First-principles data

Task: estimate the r2SCAN result for BaRh2In in R-3m.
Answer: dNN(Rh–In) 2.69 Å and dNN(Ba–Rh) 2.95 Å